Calculated properties

According to DFT-PBEsol, YB6 in Pm-3m has a volume of 9.7 Å³ per atom. According to DFT-PBEsol, V₆CrRu in P4/mmm has a volume of 12.6 Å³ per atom. At the DFT-r2SCAN level, HfZrPtAu in P4mm shows a volume of 19.1 Å³ per atom. According to DFT-PBEsol, SrCaIn₂Al₂Te₄Se₄ in P2 has a volume of 30.0 Å³ per atom.